Computed values

crystal	case	theory	remark	TS energy shift, covered minus clean surface, gas-referenced [eV]
decomposition of surface-bound N2H4 to surface-bound NH2NH and H on Mo(110) with 1.7 coadsorbed C6H6 per nm²	1.75 nm² cell	RPBE//rev-vdW-DF2	the clean surface's cell may differ in width	0.40
reaction Ni(dmap)2* → Ni(dmap)* + dmap* on Ni/Si-terminated NiSi(111) precovered with 13.0 Si per nm²	1.54 nm² cell, dmap: 1-dimethylamino-2-propoxide	optB88-vdW//rev-vdW-DF2	the same calculation in rev-vdW-DF2 missed its lab check on clean surfaces' barriers; the search may have missed a lower arrangement of the layer; the clean surface was searched harder than the layer; it binds differently on the clean surface; the clean surface's cell may differ in width	2.71
the reaction MoI4* → MoI3* + I* on Si-terminated Mo3Si(110) precovered with 3.7 N(CH3)2 per nm²	1.35 nm² cell	RPBE//rev-vdW-DF2	the barrier may be too high, as the path starts above the reactants' lowest state; the layer rearranges into a higher form than its reference, and a lower one may exist; the search may have missed a lower arrangement of the layer	4.66
reaction Zn(C2H5)2* → Zn(C2H5)* + C2H5* on Ru(0001) precovered with 3.1 Me-amd per nm²	1.59 nm² cell, Me-amd: N,N'-dimethylacetamidinate	RPBE//rev-vdW-DF2	the clean surface's cell may differ in width; the clean surface's value is doubtful	2.01
reaction Ir(C2H4)2(acac)* → Ir(C2H4)(acac)* + C2H4* on Ir(211) precovered with 5.5 H per nm²	1.82 nm² cell, acac: acetylacetonate	rev-vdW-DF2	this method missed its lab check on clean surfaces' barriers; DFT didn't follow the whole path; the clean surface's value is doubtful	1.12
reaction H2O* + O* → 2 OH* on Al/Rh-terminated RhAl(110) precovered with 6.9 Al(CH3) per nm²	1.01 nm² cell	r2SCAN+rVV10//rev-vdW-DF2	the same calculation in rev-vdW-DF2 missed its lab check on clean surfaces' barriers; the surface itself rearranges; the layer rearranges into a higher form than its reference, and a lower one may exist; it binds differently on the clean surface	2.01
elementary step PtF4* → PtF3* + F* on the Pt-precovered (12.7 per nm²) Si-terminated PtSi(011) surface, axes b < a < c	1.58 nm² cell	optB88-vdW//rev-vdW-DF2	the same calculation in rev-vdW-DF2 missed its lab check on clean surfaces' barriers; the layer has a lower arrangement that the search missed; the surface itself rearranges; counts from the reactant's rearranged layer; the top may be too high, as its layer is in a higher form than the reactant's; the layer is metastable; the top lies below the separated reactants or products	1.56
reaction Rh(acac)(cod)* → Rh(cyclo[CCH2CH2CHCHCH2CH2CH])(acac)* + H* on Rh(211) precovered with 5.6 Al per nm²	1.78 nm² cell, acac: acetylacetonate, cod: 1,5-cyclooctadiene	r2SCAN+rVV10//rev-vdW-DF2	the same calculation in rev-vdW-DF2 missed its lab check on clean surfaces' barriers; the clean surface was searched harder than the layer; the slab's lower magnetic state isn't used	0.90
MoCl5* → MoCl4* + Cl* on Si-terminated tetragonal MoSi2(112) with 6.5 Cl/nm² preadsorbed	1.24 nm² cell	rev-vdW-DF2	this method missed its lab check on clean surfaces' barriers; the barrier may be far too high, as the path may not begin at the reactant's lowest pose; the saddle has no imaginary mode on a rigid slab; the surface itself rearranges; the layer rearranges into a higher form than its reference, and a lower one may exist; may include a further rebuilding of the surface; the saddle is mainly another motion than the bond's breaking; it binds differently on the clean surface; further bonds break past the saddle	3.81
SiH2I2* → SiHI2* + H* on Co/Si-terminated CoSi(100) with 2.6 acac per nm²	1.56 nm² cell, acac: acetylacetonate	rev-vdW-DF2	this method missed its lab check on clean surfaces' barriers; the clean surface's cell may differ in width; the clean surface's value is doubtful	0.98
F transfer to the surface (TaF5* → TaF4* + F*) on the Al-terminated Al3Ta(110) slab with a preadsorbed H layer of 17.2 atoms nm⁻²	1.4 nm² cell	RPBE//rev-vdW-DF2	the surface itself rearranges; the search may have missed a lower arrangement of the layer; may include a further rebuilding of the surface; it binds differently on the clean surface	0.85
N2* → 2 N* on Si-terminated NbSi2(10-12) at 15.6 Si nm⁻² precoverage	1.53 nm² cell	rev-vdW-DF2	this method missed its lab check on clean surfaces' barriers; the layer has a lower arrangement that the search missed; the barrier may be far too high, as the path may not begin at the reactant's lowest pose; the layer is metastable; it binds differently on the clean surface	0.48
reaction AlH(CH3)2* → Al(CH3)2* + H* on Al-terminated θ-CuAl2(001) precovered with 2.2 dmap per nm²	1.83 nm² cell, dmap: 1-dimethylamino-2-propoxide	r2SCAN+rVV10//rev-vdW-DF2	the same calculation in rev-vdW-DF2 missed its lab check on clean surfaces' barriers; the surface itself rearranges; it binds differently on the clean surface; the clean surface's cell may differ in width	0.18
the reaction SiH2Cl2* → SiHCl2* + H* on Si-terminated NiSi2(111) precovered with 15.6 Ni per nm²	1.15 nm² cell	rev-vdW-DF2	this method missed its lab check on clean surfaces' barriers; it binds differently on the clean surface; the top lies below the separated reactants or products	-1.90
the reaction RuF5* → RuF4* + F* on Al-terminated RuAl(100) precovered with 14.9 H per nm²	1.07 nm² cell	rev-vdW-DF2	this method missed its lab check on clean surfaces' barriers; the layer rearranges into a higher form than its reference, and a lower one may exist; the clean surface's value is doubtful	-0.28
the reaction Si3H8* + F* → SiH3SiH2SiH2* + HF* on Si-terminated tetragonal WSi2(112) precovered with 14.5 F per nm²	1.24 nm² cell	optB88-vdW//rev-vdW-DF2	the same calculation in rev-vdW-DF2 missed its lab check on clean surfaces' barriers; the layer has a lower arrangement that the search missed; the surface itself rearranges; the layer rearranges into a lower form than its reference; may include a further rebuilding of the surface	1.38
reaction Al(CH3)3* → Al(CH3)2* + CH3* on Al/Sc-terminated Al3Sc(111) precovered with 7.7 Br per nm²	1.16 nm² cell	optB88-vdW//rev-vdW-DF2	the same calculation in rev-vdW-DF2 missed its lab check on clean surfaces' barriers; it binds differently on the clean surface	2.06
SiH2Cl2* → SiH2Cl* + Cl* on Si-terminated CoSi2(111) with 9.0 Cl nm⁻² preadsorbed	1.12 nm² cell	r2SCAN+rVV10//rev-vdW-DF2	the same calculation in rev-vdW-DF2 missed its lab check on clean surfaces' barriers; the barrier may be too high, as the path starts above the reactants' lowest state; may include a further rebuilding of the surface; the clean surface was searched harder than the layer; it binds differently on the clean surface	2.53
dissociation of adsorbed SiCl4 into SiCl3* and Cl* on the Ru/Si-terminated (110) surface of CsCl-type RuSi at an O precoverage of 12.3 nm⁻²	0.97 nm² cell	RPBE//rev-vdW-DF2	the layer has a lower arrangement that the search missed; the surface itself rearranges; counts from the reactant's rearranged layer; the search may have missed a lower arrangement of the layer; may include a further rebuilding of the surface; only an estimate, as no saddle converged; DFT didn't follow the whole path; the clean surface's value is doubtful	1.15
Si3H8* → SiH3SiH2SiH2* + H* elementary reaction on Si-terminated IrSi ((011) facet, axes b < a < c) with an Si precoverage of 7.6 per nm²	1.57 nm² cell	RPBE//rev-vdW-DF2	it binds differently on the clean surface; the clean surface's value is doubtful	0.38